Crystal, Case, Method, Remark, Result
amorphous In-Ga-Zn-O (In:Ga:Zn = 2:1:2), "12 non-hydroxyl O atoms (those within 4 Å of the defect) at interstitial H (charge +1; as a hydroxyl; nearest metals Zn at 2.5 Å, In at 2.7 Å, Zn at 2.7 Å, In at 2.8 Å and In at 3.5 Å)", DFT (r2SCAN), "not checked against measurements; a learned potential made the glass; includes a lasting rearrangement of the glass; without the cell's charged background, about 0.2 eV higher per unit of positive charge", average initial-state O 1s core-level binding energy shift relative to the same atoms in the defect-free structure 0.04 eV
amorphous In-Ga-Zn-O (In:Ga:Zn = 3:1:1), "12 O atoms (those within 4 Å of the defect) at an O vacancy (charge +2; the missing O was bonded to 3 In and 1 Zn; nearest metals In at 2.2 Å, In at 2.4 Å, Zn at 2.7 Å, In at 2.7 Å and Zn at 2.9 Å)", DFT (r2SCAN), "not checked against measurements; a learned potential made the glass; without the cell's charged background, about 0.2 eV higher per unit of positive charge", average initial-state O 1s core-level binding energy shift relative to the same atoms in the defect-free structure 0.22 eV
amorphous indium-zinc oxide (1:1 In:Zn), "12 non-hydroxyl O atoms (those within 4 Å of the defect) at interstitial H (charge -1; as a hydroxyl; nearest metals Zn at 2.3 Å, In at 2.5 Å, Zn at 2.5 Å, Zn at 2.7 Å and In at 3.0 Å)", DFT (r2SCAN), "not checked against measurements; a learned potential made the glass; it may ionize in a larger cell; metals trap two of the electrons, and in HSE06 such forms are almost never as stable as charge +1; includes a lasting rearrangement of the glass; without the cell's charged background, about 0.2 eV higher per unit of positive charge", average initial-state O 1s core-level binding energy shift relative to the same atoms in the defect-free structure 0.04 eV
amorphous indium-zinc oxide (2:1 In:Zn), "11 non-hydroxyl O atoms (those within 4 Å of the defect) at interstitial H (charge +1; as a hydroxyl; nearest metals Zn at 2.4 Å, In at 2.5 Å, Zn at 2.5 Å, In at 2.9 Å and Zn at 3.1 Å)", DFT (r2SCAN), "not checked against measurements; a learned potential made the glass; without the cell's charged background, about 0.2 eV higher per unit of positive charge", average initial-state O 1s core-level binding energy shift relative to the same atoms in the defect-free structure 0.15 eV
amorphous In-Ga-Zn-O (In:Ga:Zn = 1:2:1), "10 non-hydroxyl O atoms (those within 4 Å of the defect) at interstitial H (charge +1; as a hydroxyl; nearest metals Zn at 2.4 Å, Ga at 2.4 Å, In at 2.6 Å, In at 2.6 Å and In at 2.7 Å)", DFT (r2SCAN), "not checked against measurements; a learned potential made the glass; without the cell's charged background, about 0.2 eV higher per unit of positive charge", average initial-state O 1s core-level binding energy shift relative to the same atoms in the defect-free structure 0.21 eV
amorphous gallium-zinc oxide (1:2 Ga:Zn), "84 O atoms, pristine, quenched model 5", DFT (r2SCAN), not checked against measurements; a learned potential made the glass, "average initial-state O 1s binding energy shift of the 15 atoms bonded to 2 Ga and 1 Zn, relative to the average over all O atoms 0.08 eV; average initial-state O 1s binding energy shift of the 7 atoms bonded to 2 Ga and 2 Zn, relative to the average over all O atoms 0.19 eV; average initial-state O 1s binding energy shift of the 4 atoms coordinated by 3 Ga, relative to the average over all O atoms -0.06 eV; average initial-state O 1s binding energy shift of the 23 atoms bonded to 1 Ga and 2 Zn, relative to the average over all O atoms -0.30 eV; average initial-state O 1s binding energy shift of the 24 atoms bonded to 1 Ga and 3 Zn, relative to the average over all O atoms 0.18 eV; average initial-state O 1s binding energy shift of the 9 atoms coordinated by 4 Zn, relative to the average over all O atoms 0.03 eV"
amorphous gallium-zinc oxide (1:5 Ga:Zn), "15 O atoms (those within 4 Å of the defect) at an O vacancy holding one H (charge +1; as H on metal; the missing O was bonded to 1 Ga and 3 Zn; nearest metals Zn at 1.9 Å, Ga at 2.0 Å, Zn at 2.0 Å, Zn at 2.4 Å and Zn at 3.1 Å)", DFT (r2SCAN), "not checked against measurements; a learned potential made the glass; without the cell's charged background, about 0.2 eV higher per unit of positive charge", average initial-state O 1s core-level binding energy shift relative to the same atoms in the defect-free structure -0.20 eV
amorphous indium-gallium oxide (1:5 In:Ga), "11 non-hydroxyl O atoms (those within 4 Å of the defect) at interstitial H (charge +1; as a hydroxyl; nearest metals Ga at 2.3 Å, In at 2.6 Å, Ga at 2.7 Å, In at 2.9 Å and In at 2.9 Å)", DFT (r2SCAN), "not checked against measurements; a learned potential made the glass; without the cell's charged background, about 0.2 eV higher per unit of positive charge", average initial-state O 1s core-level binding energy shift relative to the same atoms in the defect-free structure 0.18 eV